Co$_2$Ga$_2$Sr (100) (No. 129), thickness t = 10.4 Å
functional: PBEsol
electron work function: 3.45 eV

La$_3$O$_6$Sc (No. 148), neutral oxygen vacancy (VO) (next to 1 Sc), 40-atom supercell, referenced to the pure elements
functional: PBEsol
formation energy: 6.65 eV

YVGe (P4/nmm), (100) surface, 7.7 Å film
functional: PBEsol
net magnetization: 0.00 Bohr magnetons per atom

Au$_6$In$_2$Pd (100) (No. 12), thickness t = 8.9 Å
functional: HSE06
remark: doubtful: it includes the strain energy of another functional's geometry
surface energy: 0.91 J/m²

AcCoIrO$_6$ (No. 149), neutral actinium self-interstitial (Ac$_\text{i}$), 27-atom supercell, referenced to the pure elements
functional: r2SCAN
remark: doubtful: it includes the strain energy of another functional's geometry
formation energy: -3.56 eV

GaO$_4$Ta (110) (No. 12), thickness t = 3.6 Å
functional: PBEsol
CBM depth below vacuum: 3.72 eV

Nb$_4$NiP (No. 124)
functional: r2SCAN
lattice parameter along the a axis: 6.147 angstrom
length of lattice vector c: 4.955 angstrom
ρ$_{calc}$: 8.182 g/cm^3
⟨d$_{NN}$⟩: 2.570 angstrom
minimum atomic pair distance r$_{min}$: 2.477 angstrom

Br$_6$CrLiRb$_2$ (10$\bar{1}$0) (No. 164), thickness t = 18.9 Å
functional: HSE06
VBM depth below vacuum: 6.48 eV

AgAlZr, (001) surface slab, ~11 Å thick, indexed on the ordered crystal's axes, outermost Ag replaced by Hg
functional: r2SCAN
electronic density of states near the Fermi level (within about 0.2 eV): 0.542 states/eV per atom

As$_3$In$_4$Sb (No. 1), selenium incorporated on the antimony sublattice (SeSb), 1 of 4 replaced
functional: PBEsol
remark: doubtful
energy of substitution: -0.48 eV

Zr2Sn (Pnma), neutral Sn-on-Zr antisite (site 2 of 2), 24-atom cell, Zr-rich
functional: PET-MAD-S 1.6 (machine-learned potential)
formation energy: 2.34 eV

BiGaSnTe (No. 160), neutral bismuth on the gallium site (BiGa), 28-atom supercell, referenced to the pure elements
functional: HSE06+D3(BJ)
remark: doubtful: it includes the strain energy of another functional's geometry
formation energy: 0.82 eV